CrCuS2 in R3m / r2SCAN meta-GGA / wavenumber of the lowest-lying optical phonon at the Brillouin zone centre (negative if imaginary) 79.51 cm⁻¹
Cu3Ni2 in C2/m, biaxially strained by +1.2% in the (001) plane / EAM (force field) / strain-induced change in total energy 2.106 meV per atom / mean in-plane stress (negative in compression) 2.348 GPa
Mg3AuAg2Y3 in Amm2 / PET-OMAD-S (machine-learned potential) / volume per atom 22.3 Å3/atom
B4N3P in Pmm2 / DFT-LDA / calculated band gap Eg 1.16 eV